According to r2SCAN+rVV10, WF6 at bare θ-TaN(0001) with Ta termination (adsorbed as the whole molecule, 1.12 per square nanometre) (remark: the surface is metastable, as it has a lower form; at best metastable, as a reacted form is lower in r2SCAN+rVV10) has a shortest F-Ta bond length between adsorbate and surface of 2.05 angstrom and a largest adsorption-induced change in W-F bond length of 0.221 angstrom.